First-principles data

| crystal | space group | system | theory | spin density integrated over the atom's Voronoi cell [electrons] |
|---|---|---|---|---|
| 4H-silicon carbide | P6_3mc, #186 | nearest-neighbor V_Si–C_Si pair, 4H polytype, charge -2, spin 1, on the hexagonal site of Si and the quasi-cubic site of Si, about C1 symmetry, nucleus: Si with 4 C at 1.82 to 1.91 Å, 3.78 Å from the atom with the most spin | PBEsol on HSE06 geometries | 0.011 |